* GeMoO4 (C2/m): DFT-PBEsol rigidity modulus 123 GPa, E 317 GPa
* Sc4Se3S (#221): DFT-r2SCAN rigidity modulus 48 GPa, E 124 GPa
* Ca4Au5Ge3 (Cm): DFT-r2SCAN rigidity modulus 33 GPa, E 87 GPa
* (010)-oriented CdSiN2 surface (#33): DFT-r2SCAN E_surf 1.9 J m-2
* Ga3Se4 (#215): r²SCAN+rVV10, with independent particles k_film(365 nm) 0.75, n (film, λ = 365 nm) 3.02
* Zn2MgS3 (#36): r²SCAN's bands and phonons, by Fröhlich's formula larger of the electron and hole Fröhlich coupling constants, using r2SCAN phonons 1.5
* Cd3Te2Se (Cc), (13-3) surface: r²SCAN+rVV10 E_surf 0.4 J m-2
* NiMo12Si3 (#47): DFT-r2SCAN compression modulus 265 GPa
* CaPb3 (Pm-3m), (110) surface: DFT-r2SCAN E_surf 0.5 J m-2
* CuBSeS (Cc): DFT-HSE06 calculated minimum direct band gap 2.37 eV
* LaMg4Ni (Pmma), (010) surface, no spin: DFT-r2SCAN E_surf 0.9 J m-2
* In6Ba4O13 (#45): DFT-HSE06 calculated minimum direct band gap 1.65 eV
* CsH2PO3 (cesium dihydrogen phosphite) (#14): DFT-r2SCAN compression modulus 16 GPa
* MnCa5O6 (#12), temperature: 300, grain: 20, mass of: Mn, mass: 20.0: Boltzmann equation in r²SCAN+U, with Mn's mass set to 20 r2SCAN+U BTE mode-averaged phonon linewidth normalized by frequency at room temperature with mass substitution on one element 2.72 %, ratio of four-phonon to total scattering for heat-transporting modes at room temperature in an r2SCAN+U BTE calculation with the mass of one atomic species altered 20.2 %, mean free path above which phonons carry half of the heat at room temperature (Boltzmann transport equation, r²SCAN+U, altered mass for one element) 21.6 nm
* Zn2AsN3 (#36): DFT-r2SCAN max. principal κL (300 K, BTE, r2SCAN) 41.11 W/(m·K)
* GeSb2Te4 (GST124) (#160): r²SCAN+rVV10 compression modulus 33 GPa